## interface between Cu and O-terminated diamond(100)
DFT-r2SCAN results
interfacial energy per unit area (γ_int): -0.96 J/m2